CHGNet 0.3.0 (machine-learned potential) predicts that a 2D sheet of Sb₂Te₃ (antimony telluride) (+3% biaxial strain in its plane) has a ΔE vs. the undeformed cell of 3.083 meV per atom and an average in-plane stress σ2D (+ tensile, − compressive) of 0.403 N/m.